Calculated properties

Within B3LYP-D4/C-PCM, the second TS in the H₃O⁺-mediated acidic hydrolysis of the Si-O linkage of Si(OSiH₃)₂(OH)-OH, a SiO₂ cluster, in water (3 further explicit waters, etchant at 1 mol/L, associative path; at this point: Si-O breaks) is found to have an internuclear distance of the scissile Si–O bond to the leaving group of 2.317 Å and an imaginary frequency (absolute value) of 152 cm-1.